{"formula": "monoclinic Al6CuNi3Pt2", "sg": "Cm", "case": "Ag at the Pt position (next to 8 Al, 1 Cu, 4 Ni and 1 Pt), 1 in 6", "xc": "r²SCAN+SOC", "remark": "doubtful: it includes the strain energy of another functional's geometry", "substitutional energy [eV]": 2.3}
{"formula": "orthorhombic Zr2MgN3", "sg": "Pnma", "case": "Zn at the Mg position, 1 in 8", "xc": "HSE", "substitutional energy [eV]": 2.3}